## Hf2Nb9Tc (space group C2/m), (11-6) facet
r2SCAN results
work function φ: 4.5 eV

## AgTe7 (space group C2), temperature: 600, bands: hse06, carriers: electrons, doping: 19
strained cells' levels (r2SCAN, without spin-orbit coupling) results
conduction-band deformation potential: 2.0 eV

## ZB indium arsenide
Boltzmann equation in r2SCAN+rVV10 results
relative coherence contribution to the lattice thermal conductivity at 300 K (BTE, r2SCAN): 0.85 %
ratio of largest to smallest principal lattice thermal conductivity at 300 K from the phonon Boltzmann equation at the r²SCAN level: 1.00
minimum principal component of κ_ph(300 K) from the BTE at the r²SCAN level: 26.81 W/(m K)
average frequency-normalised phonon linewidth at 300 K (Boltzmann transport, r2SCAN): 0.96 %
isotropically averaged lattice contribution to the thermal conductivity at 300 K (vdW-corrected r2SCAN): 26.81 W/(m K)
measured: thermal conductivity 26 W/(m K) (zincblende, 298 K)

## La3CuO6 (space group P2/m)
r2SCAN+U results
4-phonon to total scattering rate ratio τ_4ph⁻¹/τ_tot⁻¹ for heat-carrying modes (phonon BTE, r2SCAN+U, 300 K): 6.2 %

## TiTc2Se (space group P4/nmm)
r2SCAN results
bulk modulus B: 73 GPa

## Bi4CuSnIr7Te3Se8 (space group R3), (11-20) surface
r2SCAN results
remark: may be polar
E_surf: 0.9 J/m²

## ZnAlNOF6 (space group Imma), (103) facet
r2SCAN+rVV10 results
remark: perhaps lowered by a distortion
E_surf: 0.5 J/m²

## Zn7CoTe8 (space group P-4m2)
r2SCAN+rVV10 results
bulk modulus B: 52 GPa

## GaGe2Si4As (space group I-4)
r2SCAN results
computed band gap: 0.4 eV

## CsSb2O6 (space group Fd-3m), (100) facet
r2SCAN+rVV10 results
E_surf: 0.8 J/m²

## GeSbSe (space group C2/m), (100) facet
r2SCAN+rVV10 results
E_surf: 0.2 J/m²

## Be4ZnSiC4 (space group P-4m2), (110) surface
r2SCAN results
E_surf: 1.0 J/m²